Computed values

Fe2TaHf (P4/mmm, No. 123) | DFT-r2SCAN | average volume of hafnium atoms by Bader partitioning: 13.9 Å^3 | average volume of tantalum atoms by Bader partitioning: 14.8 Å^3 | average volume of iron atoms by Bader partitioning: 15.4 Å^3
GaAg2Sc3 (P4/mmm, No. 123) | DFT-r2SCAN | average volume of scandium atoms by Bader partitioning: 12.1 Å^3 | average volume of silver atoms by Bader partitioning: 27.3 Å^3 | average volume of gallium atoms by Bader partitioning: 26.0 Å^3
CuRh5Mg2Si2 (P4/mbm, No. 127) | DFT-r2SCAN | average volume of magnesium atoms by Bader partitioning: 5.7 Å^3 | average volume of rhodium atoms by Bader partitioning: 20.2 Å^3 | average volume of copper atoms by Bader partitioning: 11.8 Å^3 | average volume of silicon atoms by Bader partitioning: 9.5 Å^3
Ba3TeO4Br2 (Amm2, No. 38) | r2SCAN+rVV10 | average volume of barium atoms by Bader partitioning: 25.4 Å^3 | average volume of tellurium atoms by Bader partitioning: 20.8 Å^3 | average volume of bromine atoms by Bader partitioning: 38.5 Å^3 | average volume of oxygen atoms by Bader partitioning: 15.3 Å^3
AgFr2F8 (I4/mmm, No. 139) | DFT-r2SCAN | average volume of francium atoms by Bader partitioning: 40.9 Å^3 | average volume of silver atoms by Bader partitioning: 10.7 Å^3 | average volume of fluorine atoms by Bader partitioning: 15.0 Å^3
Ca2HgBr6 (C2/m) | r2SCAN+rVV10 | average volume of calcium atoms by Bader partitioning: 13.6 Å^3 | average volume of mercury atoms by Bader partitioning: 21.3 Å^3 | average volume of bromine atoms by Bader partitioning: 38.5 Å^3
CaAu5Al (I-4m2) | DFT-r2SCAN | average volume of calcium atoms by Bader partitioning: 13.1 Å^3 | average volume of gold atoms by Bader partitioning: 22.1 Å^3 | average volume of aluminum atoms by Bader partitioning: 8.5 Å^3
CuPd2Y (I4/mmm, No. 139) | DFT-r2SCAN | average volume of yttrium atoms by Bader partitioning: 13.4 Å^3 | average volume of palladium atoms by Bader partitioning: 19.7 Å^3 | average volume of copper atoms by Bader partitioning: 14.8 Å^3
MnTcCeSi2 (I-4m2, No. 119) | DFT-r2SCAN | average volume of cerium atoms by Bader partitioning: 19.6 Å^3 | average volume of technetium atoms by Bader partitioning: 19.0 Å^3 | average volume of manganese atoms by Bader partitioning: 12.7 Å^3 | average volume of silicon atoms by Bader partitioning: 17.5 Å^3
BiCuIrO6 (Pc) | r2SCAN+U | average volume of bismuth atoms by Bader partitioning: 13.6 Å^3 | average volume of copper atoms by Bader partitioning: 8.8 Å^3 | average volume of iridium atoms by Bader partitioning: 11.2 Å^3 | average volume of oxygen atoms by Bader partitioning: 12.0 Å^3
Ca2SO6H2 (C2/c, No. 15) | DFT-r2SCAN | average volume of calcium atoms by Bader partitioning: 12.5 Å^3 | average volume of hydrogen atoms by Bader partitioning: 2.5 Å^3 | average volume of sulfur atoms by Bader partitioning: 3.5 Å^3 | average volume of oxygen atoms by Bader partitioning: 17.4 Å^3
Mn3Fe2O8 (C2/m) | r2SCAN+U | average volume of manganese atoms by Bader partitioning: 6.7 Å^3 | average volume of iron atoms by Bader partitioning: 10.3 Å^3 | average volume of oxygen atoms by Bader partitioning: 11.9 Å^3
Cr2SiO4 (Fddd, No. 70) | r2SCAN+U | average volume of chromium atoms by Bader partitioning: 10.8 Å^3 | average volume of silicon atoms by Bader partitioning: 2.8 Å^3 | average volume of oxygen atoms by Bader partitioning: 13.1 Å^3
C4H12I5N (C2/c, No. 15) | r2SCAN+rVV10 | average volume of carbon atoms by Bader partitioning: 9.3 Å^3 | average volume of hydrogen atoms by Bader partitioning: 6.5 Å^3 | average volume of nitrogen atoms by Bader partitioning: 7.3 Å^3 | average volume of iodine atoms by Bader partitioning: 47.3 Å^3
AlSe2H (Pm, No. 6) | r2SCAN+rVV10 | average volume of aluminum atoms by Bader partitioning: 6.3 Å^3 | average volume of hydrogen atoms by Bader partitioning: 5.8 Å^3 | average volume of selenium atoms by Bader partitioning: 37.8 Å^3
Cs2Th(BO3)2 (R-3m) | DFT-r2SCAN | average volume of cesium atoms by Bader partitioning: 32.6 Å^3 | average volume of thorium atoms by Bader partitioning: 18.3 Å^3 | average volume of boron atoms by Bader partitioning: 1.8 Å^3 | average volume of oxygen atoms by Bader partitioning: 17.3 Å^3
CrCs2Te3O12 (R-3m, No. 166) | DFT-r2SCAN | average volume of cesium atoms by Bader partitioning: 32.7 Å^3 | average volume of chromium atoms by Bader partitioning: 6.8 Å^3 | average volume of tellurium atoms by Bader partitioning: 8.5 Å^3 | average volume of oxygen atoms by Bader partitioning: 13.4 Å^3
MgCuGeO4 (Imma, No. 74) | r2SCAN+U | average volume of copper atoms by Bader partitioning: 9.1 Å^3 | average volume of magnesium atoms by Bader partitioning: 5.3 Å^3 | average volume of germanium atoms by Bader partitioning: 6.1 Å^3 | average volume of oxygen atoms by Bader partitioning: 13.1 Å^3
Ca2InGaTe5 (Cmc21) | r2SCAN+rVV10 | average volume of calcium atoms by Bader partitioning: 15.6 Å^3 | average volume of indium atoms by Bader partitioning: 20.4 Å^3 | average volume of gallium atoms by Bader partitioning: 17.0 Å^3 | average volume of tellurium atoms by Bader partitioning: 41.6 Å^3
Th2AcCs3Te6 (C2/m, No. 12) | r2SCAN+rVV10 | average volume of cesium atoms by Bader partitioning: 40.4 Å^3 | average volume of actinium atoms by Bader partitioning: 28.4 Å^3 | average volume of thorium atoms by Bader partitioning: 25.8 Å^3 | average volume of tellurium atoms by Bader partitioning: 49.4 Å^3
HfMn3Ba4O12 (R-3m, No. 166) | r2SCAN+U | average volume of barium atoms by Bader partitioning: 21.8 Å^3 | average volume of manganese atoms by Bader partitioning: 6.6 Å^3 | average volume of hafnium atoms by Bader partitioning: 9.7 Å^3 | average volume of oxygen atoms by Bader partitioning: 12.5 Å^3
Ag2Mo3O10 (C2/m) | DFT-r2SCAN | average volume of silver atoms by Bader partitioning: 20.8 Å^3 | average volume of molybdenum atoms by Bader partitioning: 9.3 Å^3 | average volume of oxygen atoms by Bader partitioning: 15.2 Å^3
In2Nd2BaO7 (P42/mnm, No. 136) | DFT-r2SCAN | average volume of barium atoms by Bader partitioning: 23.5 Å^3 | average volume of neodymium atoms by Bader partitioning: 17.0 Å^3 | average volume of indium atoms by Bader partitioning: 11.2 Å^3 | average volume of oxygen atoms by Bader partitioning: 14.2 Å^3
AgKPo (P4/nmm, No. 129) | r2SCAN+rVV10 | average volume of potassium atoms by Bader partitioning: 22.7 Å^3 | average volume of silver atoms by Bader partitioning: 23.3 Å^3 | average volume of polonium atoms by Bader partitioning: 49.3 Å^3